Task: estimate the SG4 result for Cs2PdBiSb (space group C2/m, no. 12) (superlattice, 2/2 stacking).
Answer: formation energy per atom -0.41 eV per atom

In the lab, GeO2 (P42/mnm) shows a formation enthalpy of -580.2 kJ/mol (crII, 298.15 K).
Task: estimate the HSE06 result for argutite (GeO2) (remark: doubtful: it includes the strain energy of another functional's geometry).
Answer: formation energy per atom -1.75 eV per atom